Simulation summary

PbSnAu₂Li₂O₄ (space group C2); DFT-PBEsol; average distance from the Li site to its 2 nearest neighbors 1.873 Å
Li-Y-Au-In compound LiYAuIn (space group F4̄3m); MS-B86bl; atomic volume 19.9 Å³ per atom
Mo₂LaSi₂C (space group P4/mmm), +2.4% uniaxial strain along [110]; DFT-HSE06; calculated band gap 0.00 eV
niobium molybdenum germanide NbMoGe₄ (space group C2/m); DFT-PBEsol; density of states within about 0.2 eV of the Fermi energy 0.312 states/eV per atom; Hill-averaged shear modulus G_H 131.1 GPa; E_VRH 311.6 GPa; isotropic Poisson ratio (VRH) 0.189; v_L (polycrystal) 6.294 km s⁻¹; isotropic aggregate V_S 3.899 km s⁻¹